Simulation summary

| compound | system | theory | remark | result |
|---|---|---|---|---|
| the reaction ZrI4* + H* → ZrI3* + HI* on Si-terminated ZrSi2(021) (axes c < a < b) | - | optB88-vdW//rev-vdW-DF2 | this method puts whole depositions too far uphill | reaction energy (each species adsorbed separately) 1.13 eV |
| clean Cu(111) | reaction Hf(NMe2)4 → C8H23HfN4* + H* (by C-H scission; Hf(NMe2)4 = tetrakis(dimethylamido)hafnium) at a full inhibitor layer of trichloro(propyl)silane (bound by Si(nPr)Cl3 → SiC3H7Cl2* + Cl*; 2.0 per nm²), A = 1.48 nm² per cell | optB88-vdW//r2SCAN+rVV10 | not checked against measurements; the inhibitors move aside, over an unknown barrier | reaction energy (from the separated reactants to the adsorbed products) -1.12 eV |
| CH3CCH_ads → CH3CC_ads + H_ads on silicon-terminated NbSi2(10-12) | - | r2SCAN+rVV10//rev-vdW-DF2 | not checked against measurements | reaction energy (each species adsorbed separately) -0.11 eV |
| amorphous Si3N4 with 4.3 NH2 and 4.3 NH per nm² | reaction N-H* + benzaldehyde → N-(benzaldehyde·H)*, 1.16 nm² cell | optB88-vdW//r2SCAN+rVV10 | not checked against measurements; its edge-sharing tetrahedra may be unusually reactive; one patch of a glass that a learned potential made; the slab has a lower form | reaction energy (from the separated reactants to the adsorbed products) -0.97 eV |
| α-AlF3(01-12) with a single AlF3 ad-unit | ligand transfer F* + SiCl4 → Cl* + SiFCl3, which hands Cl to the added Al atom (originally bonded to 5 F; already with 2 Cl in place of as many F), surface area of 1.92 nm² per cell | HSE06-D3(BJ)//r2SCAN+rVV10 | not checked against measurements; a state may be metastable | reaction energy (from the separated reactants to the separated products, in the surface's lowest form found) -0.11 eV |
| Ge(111):H (1 H per top Ge) | etch step (*Ge)GeI3 → *GeI + GeI2(g) (GeI2 leaving), simulation cell of 1.25 nm² | HSE06-D3(BJ)//r2SCAN+rVV10 with a ωB97M-V cluster correction | not checked against measurements | reaction energy (to the adsorbed products, before desorption) 0.26 eV |
| Cl–H bond scission in HCl* to give Cl* and H* on Si-terminated tetragonal MoSi2(112) in the presence of 9.7 preadsorbed F per nm² | in-plane cell area 1.24 nm² | r2SCAN+rVV10//rev-vdW-DF2 | not checked against measurements; the surface itself rearranges; the layer rearranges into a higher form than its reference, and a lower one may exist; may include a further rebuilding of the surface | reaction energy (each species adsorbed separately) -0.58 eV |
| CH3NH_ads → CH3N_ads + H_ads on silicon-terminated Mo5Si3(110) | - | RPBE//rev-vdW-DF2 | not checked against measurements | reaction energy (each species adsorbed separately) -0.19 eV |
| amorphous SiO2 film surface with an areal OH density of 4.1/nm² | reaction [C7H17NO2Si]H* + HfCl4 → [C7H17NO2Si]HfCl3* + HCl at a full inhibitor layer of (3-aminopropyl)triethoxysilane (bound by APTES + H* → SiC7H18NO2* + C2H6O; 1.4 per nm²), less one molecule per cell,, A = 1.45 nm² per cell | optB88-vdW//r2SCAN+rVV10 | not checked against measurements; one patch of a glass that a learned potential made; the slab has a lower form | reaction energy (from the separated reactants to the adsorbed products) 0.49 eV; reaction energy (from the separated reactants to the separated products) 0.55 eV |
| formation of cyclo[CCCHCHCHCH]* and H* from cyclo[CCHCHCHCHCH]* on the Ir(211) facet | - | r2SCAN+rVV10//rev-vdW-DF2 | not checked against measurements | reaction energy (each species adsorbed separately) 0.06 eV |
| amorphous Ta2O5 film surface with an areal OH density of 4.7/nm² | reaction O-H* + Hf(MeCp)2Me(OMe) → O-Hf(MeCp)2Me* + MeOH (Hf(MeCp)2Me(OMe) = methoxo(methyl)bis(methylcyclopentadienyl)hafnium), A = 1.27 nm² per cell | r2SCAN+rVV10 | not checked against measurements; one patch of a glass that a learned potential made; the slab has a lower form | reaction energy (from the separated reactants to the adsorbed products) -1.38 eV; reaction energy (from the separated reactants to the separated products) -1.21 eV; desorption energy of the gaseous product 0.17 eV |
| decomposition of adsorbed CH2NH to adsorbed CH2 and adsorbed NH on the Ni(111) surface | - | r2SCAN+rVV10//rev-vdW-DF2 | not checked against measurements | reaction energy (each species adsorbed separately) -0.37 eV |
| NH2* dissociation to NH* + H* at the (110) surface of molybdenum | - | RPBE//rev-vdW-DF2 | not checked against measurements | reaction energy (each species adsorbed separately) -0.81 eV |
| amorphous HfO2 film surface with an areal OH density of 6.7/nm² | reaction [C11H19O2]* + HfCl4 → Cl* + [C11H19O2]HfCl3* at a full inhibitor layer of 2,2,6,6-tetramethyl-3,5-heptanedione (enol) (bound by Hthd + OH* → C11H19O2* + H2O; 1.7 per nm²), A = 1.19 nm² per cell | optB88-vdW//r2SCAN+rVV10 | not checked against measurements; in the adsorbed product the ligand only bridges to the surface; one patch of a glass that a learned potential made | reaction energy (from the separated reactants to the adsorbed products) -1.00 eV |
| CHOH* dissociation to HCO* + H* at the (111) surface of platinum | - | RPBE//rev-vdW-DF2 | not checked against measurements | reaction energy (each species adsorbed separately) -0.15 eV |
| SiClI2* → SiI2* + Cl* on the Si/Ti-terminated C54-TiSi2(131) surface (lattice parameters a < b < c) | - | RPBE//rev-vdW-DF2 | not checked against measurements | reaction energy (each species adsorbed separately) -0.52 eV |
| elementary step C2H5* → CH3* + CH2* on HfN(100) with mixed Hf/N termination | - | RPBE//rev-vdW-DF2 | not checked against measurements; the program warned about an electronic state | reaction energy (each species adsorbed separately) 0.34 eV |
| the reaction CHNH* → CNH* + H* on Al-terminated Al3Ta(110) | - | RPBE//rev-vdW-DF2 | not checked against measurements | reaction energy (each species adsorbed separately) 1.18 eV |
| amorphous Si2N2O with NH2, OH and NH surface densities of 1.7, 3.4 and 3.4 nm⁻², respectively | etch step (*NH)(*O)SiF2 + HF(g) + HF(g) → (*O)SiF3···*NH2 + HF(g) (HF adding across the Si-N back bond, with a second HF as the proton's relay; once the site has reacted with 1 HF), initial-state bond distances at the Si site: 1.58 and 1.60 Å to F, 1.62 Å to O, 1.68 Å to N, surface cell of 1.18 nm² | rev-vdW-DF2//r2SCAN+rVV10 | not checked against measurements; its edge-sharing tetrahedra may be unusually reactive; one patch of a glass that a learned potential made; one site of one small amorphous model; the surface is metastable, as it has a lower form | reaction energy (from the separated reactants to the separated products) -0.37 eV; reaction energy (from the separated reactants to the adsorbed products, before desorption) -0.96 eV; desorption energy of the gaseous product 0.59 eV |
| cyclo[CH2CH2CHCHCH2CHCHCH](ads) + O(ads) → cyclo[CH2CHCHCHCH2CHCHCH](ads) + OH(ads) on Rh(111) | - | rev-vdW-DF2 | not checked against measurements | reaction energy (each species adsorbed separately) -0.14 eV |
| SiH3N(CH3)2* → N(CH3)2* + SiH3* step on ruthenium/silicon-terminated CsCl-type RuSi(110) | - | RPBE//rev-vdW-DF2 | not checked against measurements | reaction energy (each species adsorbed separately) 0.62 eV |
| clean NiO(100) | ligand transfer O* + SOCl2 → O-SOCl* + Cl*, which hands Cl to a top Ni atom (originally bonded to 5 O), surface area of 1.38 nm² per cell | RPBE//r2SCAN+rVV10 | not checked against measurements | reaction energy (from the separated reactants to the product) -0.24 eV |
| TiCl3* -> TiCl2* + Cl* on γ-TiAl(110) with Al termination | - | optB88-vdW//rev-vdW-DF2 | this method puts whole depositions too far uphill | reaction energy (each species adsorbed separately) 0.33 eV |
| reaction Ru(EtCp)(dmpd)* → Ru(cyclo[C(CH2CH2)CHCHCHCH])(dmpd)* + H* on Ru(10-11) | dmpd: 2,4-dimethylpentadienyl | r2SCAN+rVV10//rev-vdW-DF2 | this method puts whole depositions too far uphill | reaction energy (each species adsorbed separately) -3.84 eV |
| the reaction WF6* + H* → WF5* + HF* on Si-terminated tetragonal WSi2(112) | - | r2SCAN+rVV10//rev-vdW-DF2 | this method puts whole depositions too far uphill | reaction energy (each species adsorbed separately) 1.06 eV |
| the reaction CCCHCC* → CCCCC* + H* on Al/Co-terminated CoAl(110) | - | RPBE//rev-vdW-DF2 | not checked against measurements | reaction energy (each species adsorbed separately) 0.85 eV |
| bond-breaking step that turns adsorbed AlCl2I into adsorbed AlCl2 plus iodine adatom on Al/Sc-terminated Al3Sc(111) | - | rev-vdW-DF2 | this method puts whole depositions too far uphill | reaction energy (each species adsorbed separately) -0.14 eV |
| clean RuO2(110) | etch step HCl(g) → Cl (on 1 Ru) + H (on 1 O) (HCl splitting its H-Cl bond, starting over Ru and O), surface area of 1.18 nm² per cell | RPBE//r2SCAN+rVV10 | not checked against measurements; its electronic state is in doubt; r2SCAN+rVV10's magnetism here may be an artefact | reaction energy (from the separated reactants to the product) -1.36 eV |
| clean W(110) | reaction Mo(CO)6 → Mo(CO)6* (between the inhibitors) at a full inhibitor layer of ethanol (bound by EtOH → C2H5O* + ½ H2; 6.7 per nm²), A = 1.48 nm² per cell | rev-vdW-DF2//r2SCAN+rVV10 | not checked against measurements; the inhibitors move aside, over an unknown barrier | reaction energy (from the separated reactants to the adsorbed products) -1.01 eV |
| chlorine-covered silicon (001) 2×1 surface | reaction Ge2H6(g) + Cl* → GeH3* + GeH3Cl(g) (exchange with a surface group; the two bonds swap partners) at a surface Si atom, A = 2.36 nm² per surface cell | HSE06-D3(BJ)//r2SCAN+rVV10 | not checked against measurements; other bonds change too; the product isn't quite the equation's | reaction energy (from the separated reactants to the separated products) 1.33 eV; reaction energy (from the separated reactants to the adsorbed products, before desorption) 1.42 eV |
| fluorine-passivated β-Ga2O3(010) with 11.6 fluorine atoms per nm² | ligand transfer F* + Zn(C2H5)2 → C2H5* + ZnF(C2H5), which hands C2H5 to a top Ga atom (originally bonded to 3 F and 2 O), surface area of 1.37 nm² per cell | r2SCAN+rVV10 | not checked against measurements; the surface is metastable, as it has a lower form | reaction energy (from the separated reactants to the adsorbed products, before desorption) -2.08 eV; reaction energy (from the separated reactants to the separated products, in the surface's lowest form found) -0.28 eV |
| bond-breaking step that turns adsorbed CH3CH2NHCH3 into adsorbed CH3CHNHCH3 plus hydrogen adatom on Ni/Si-terminated NiSi(111) | - | rev-vdW-DF2 | not checked against measurements | reaction energy (each species adsorbed separately) -0.34 eV |